Computed values

At the DFT (PBE) level, YHfN2 (P4/mmm) shows a mean density of states in a window of roughly ±0.2 eV centred on E_F of 0.206 states/eV per atom and a ⟨v_F⟩ of 9.375 10⁵ m/s.